Task: estimate the HSE06 with spin-orbit coupling result for monoclinic Ac6PtTe5 (#12).
Answer: spin–orbit lowering of the HSE06 gap E_g 0.00 eV and non-SOC HSE06 bandgap 0.00 eV

Q: What does HSE06 with spin-orbit coupling give for SrPd3P2 (C2/m)?
A: The spin–orbit lowering of the HSE06 gap E_g is 0.00 eV.

Task: estimate the HSE06 with spin-orbit coupling result for monoclinic Bi3Pt2Sb (#4).
Answer: spin–orbit lowering of the HSE06 gap E_g 0.00 eV and non-SOC HSE06 bandgap 0.00 eV

Q: What does HSE06 with spin-orbit coupling give for Ba3In4Bi4 (Immm)?
A: The spin–orbit lowering of the HSE06 gap E_g is 0.00 eV.

Task: estimate the HSE06 with spin-orbit coupling result for trigonal Bi2Sn2Te5 (#164).
Answer: spin–orbit lowering of the HSE06 gap E_g 0.70 eV